compound; space group; case; theory; result
tetragonal zircon BiVO4; I41/amd; +2.25% uniaxial strain along [001]; PBEsol; "ΔE vs. the undeformed cell 4.545 meV atom⁻¹; axial stress under uniaxial loading (tensile positive) 4.510 GPa"
TiSn3O8; Immm; +1% (001) biaxial strain; MACE-MPA-0 (machine-learned potential); "ΔE vs. the undeformed cell 3.349 meV atom⁻¹; average in-plane stress (tensile positive) 4.341 GPa"
monoclinic In2Ge2O7; -; -1.2% (100) biaxial strain; vdW-DF-cx; "ΔE vs. the undeformed cell 1.788 meV atom⁻¹; average in-plane stress (tensile positive) -1.916 GPa"
MgZnSe2; P-6m2; +3% strain along the [0001] axis, no transverse cell relaxation; PBEsol; "ΔE vs. the undeformed cell 4.182 meV atom⁻¹; axial stress under uniaxial loading (tensile positive) 1.920 GPa"
CuBiO2; P21/m; -2.25% biaxial strain in the (001) plane, other dimensions held; PBEsol; "ΔE vs. the undeformed cell 8.114 meV atom⁻¹; average in-plane stress (tensile positive) -3.401 GPa"
K4Pt2Te3Se; Cm; -0.8% biaxial strain in the (100) plane; MACE-MPA-0 (machine-learned potential); "ΔE vs. the undeformed cell 0.746 meV atom⁻¹; average in-plane stress (tensile positive) -0.463 GPa"
Mo2Cu3Ni3; P-6m2; +2.4% shear, axes [0001] and [11-20]; MACE-MPA-0 (machine-learned potential); "ΔE vs. the undeformed cell 1.363 meV atom⁻¹; shear stress 1.443 GPa"
LaY2ScP4; Imma; -2.25% (001) biaxial strain; PBEsol; "ΔE vs. the undeformed cell 13.23 meV atom⁻¹; average in-plane stress (tensile positive) -4.282 GPa"
MgAg2TeSe4; Imma; +1% biaxial strain parallel to (010), zero out-of-plane strain; SevenNet-0 (machine-learned potential); "ΔE vs. the undeformed cell 1.570 meV atom⁻¹; average in-plane stress (tensile positive) 1.059 GPa"
YScTaNbO8; P2; +3% uniaxial strain along [100], other dimensions held; PBEsol; "ΔE vs. the undeformed cell 8.798 meV atom⁻¹; axial stress under uniaxial loading (tensile positive) 8.207 GPa"
alpha-PbO; -; uniaxial strain ∥ [110]: -1%; rVV10; "ΔE vs. the undeformed cell 0.693 meV atom⁻¹; axial stress under uniaxial loading (tensile positive) -1.069 GPa"
Ce2O2S; P-3m1; +3% biaxial strain in the (0001) plane, other dimensions held; SevenNet-l3i5 (machine-learned potential); "ΔE vs. the undeformed cell 19.76 meV atom⁻¹; average in-plane stress (tensile positive) 5.323 GPa"